Computed values

paramontroseite vanadium dioxide in Pnma, orthorhombic, vanadium-site phosphorus (P_V), 1/8 substitution by DFT-HSE06 => net spin moment of the cell 8 μB, largest spin moment on one atom 1.076 μB
In2GaAs2Sb in Pmm2, orthorhombic, gallium-site aluminum (AlGa) (next to 4 As), 1/4 substitution by DFT-HSE06 => substitution energy -0.36 eV